Calculated properties

formula; space group; case; functional; result
In3Al2N3P2(010) surface; Cm, no. 8; film 5.4 angstroms in thickness; DFT-r2SCAN; "nearest-neighbor distance averaged over all atoms 2.047 angstrom; geometric slab thickness excluding atomic radii 4.466 angstrom; minimum interatomic distance 1.797 angstrom"
Mg3Pd4In2; P-3m1, no. 164; -; BLYP; DOS within ~0.4 eV of E_F 0.360 states/eV per atom